Computed values

compound & system & functional & remark & mean energy of the minority-spin Mo d level in the conduction band (above the valence band edge) [eV] & bottom of the minority-spin Mo d level in the conduction band (above the valence band edge) [eV] & top of the minority-spin Mo d level in the conduction band (above the valence band edge) [eV] & filling of the minority-spin Mo d level in the conduction band [%] & share on Mo of the minority-spin Mo d level in the conduction band [%] \\
\hline
β-Ga2O3 (C2/m) with Mo on 4.17% of the Ga sites (1.6×10²¹ cm⁻³) & periodic array of neutral dopants, site beside 6 O, at the undoped r2SCAN lattice, no spin-orbit coupling & r2SCAN & not checked against measurements & 5.54 & 5.21 & 5.85 & 0.0 & 70 \\
molybdenum-doped SnO2 (space group P42/mnm) with 6.25% of the tin substituted (1.7×10²¹ dopant atoms/cm³) & neutral dopants on a regular lattice, r2SCAN cell of the dopant-free crystal, SOC off & LAK on r2SCAN geometries & not checked against measurements & 4.24 & 3.86 & 5.08 & 0.0 & 70 \\